DFT results

r²SCAN gives orthorhombic Pd₄Y₃Si₄ [Immm] a CIELAB lightness of 74, a CIELAB red-green coordinate a* of 1, a b* value of 0.00 and a chroma C* of 1.

r²SCAN predicts that orthorhombic PtIr₅Hf₂ [Pbam] has a CIELAB lightness of 75, a CIELAB red-green coordinate a* of 1, a b* value of 0.00 and a chroma C* of 1.

r²SCAN gives monoclinic Zn₆Pt₂Ir [C2/m] a CIELAB lightness of 81, a CIELAB red-green coordinate a* of 0.00, a b* value of 6 and a chroma C* of 6.

r²SCAN predicts that orthorhombic InAuCa [Pnma] has a CIELAB lightness of 80, a CIELAB red-green coordinate a* of -3, a b* value of -3 and a chroma C* of 5.

r²SCAN predicts that orthorhombic Zn₅Hf₃ [Cmcm] has a CIELAB lightness of 77, a CIELAB red-green coordinate a* of 5, a b* value of 7 and a chroma C* of 8.

r²SCAN predicts that monoclinic Zr₅Ge₂ [C2/c] has a CIELAB lightness of 76, a CIELAB red-green coordinate a* of 0.00, a b* value of 1 and a chroma C* of 1.

r²SCAN gives orthorhombic Ni₃Co [Pmm2] a CIELAB lightness of 87, a CIELAB red-green coordinate a* of -1, a b* value of 2 and a chroma C* of 2.

r²SCAN predicts that tetragonal Ag₂Pd₅Ta [I4/mmm] has a CIELAB lightness of 83, a CIELAB red-green coordinate a* of -1, a b* value of 0.00 and a chroma C* of 1.

r²SCAN gives monoclinic Sn₂Ga₂Mg₃ [C2/m] a CIELAB lightness of 81, a CIELAB red-green coordinate a* of -1, a b* value of -5 and a chroma C* of 5.

r²SCAN gives Zr3Pt3Zn2Al [Amm2] a CIELAB lightness of 80, a CIELAB red-green coordinate a* of -1, a b* value of 5 and a chroma C* of 5.

r²SCAN gives Ti2Ru5GeB2 [P4/mbm] a CIELAB lightness of 78, a CIELAB red-green coordinate a* of 1, a b* value of 1 and a chroma C* of 2.

r²SCAN predicts that orthorhombic InZn₂Ca₂ [Cmmm] has a CIELAB lightness of 78, a CIELAB red-green coordinate a* of 6, a b* value of 8 and a chroma C* of 10.

r²SCAN predicts that rhombohedral GaRhZr₆ [R3̄] has a CIELAB lightness of 85, a CIELAB red-green coordinate a* of 0.00, a b* value of 7 and a chroma C* of 7.

r²SCAN gives cubic PdV₆Si [Pm3̄] a CIELAB lightness of 85, a CIELAB red-green coordinate a* of 2, a b* value of 5 and a chroma C* of 5.

r²SCAN gives Y3RhPt2 [Cmmm] a CIELAB lightness of 75, a CIELAB red-green coordinate a* of 0.00, a b* value of 11 and a chroma C* of 11.

r²SCAN gives SnHf₃C₂ MAX phase a CIELAB lightness of 76, a CIELAB red-green coordinate a* of 2, a b* value of 3 and a chroma C* of 3.

r²SCAN predicts that tetragonal In₄Y₃Sr [P4/mmm] has a CIELAB lightness of 83, a CIELAB red-green coordinate a* of -2, a b* value of -1 and a chroma C* of 3.

r²SCAN gives Ca4Ag2Ge [R-3m] a CIELAB lightness of 83, a CIELAB red-green coordinate a* of -6, a b* value of 7 and a chroma C* of 9.

r²SCAN gives monoclinic Cu₄Pd₂Y₃ [C2/m] a CIELAB lightness of 75, a CIELAB red-green coordinate a* of 4, a b* value of 0.00 and a chroma C* of 4.

r²SCAN predicts that orthorhombic ZnCuV [Cmme] has a CIELAB lightness of 83, a CIELAB red-green coordinate a* of -2, a b* value of 4 and a chroma C* of 5.

r²SCAN gives rhombohedral AlZn₃Pd₃ [R3̄m] a CIELAB lightness of 89, a CIELAB red-green coordinate a* of -3, a b* value of 21 and a chroma C* of 21.

r²SCAN gives tetragonal Pd₆HfMg [P4/mmm] a CIELAB lightness of 81, a CIELAB red-green coordinate a* of -2, a b* value of -7 and a chroma C* of 8.

r²SCAN predicts that orthorhombic IrTaY [Imma] has a CIELAB lightness of 78, a CIELAB red-green coordinate a* of -1, a b* value of 1 and a chroma C* of 1.

r²SCAN predicts that orthorhombic ZnLa₂Si [Imm2] has a CIELAB lightness of 81, a CIELAB red-green coordinate a* of -1, a b* value of 3 and a chroma C* of 3.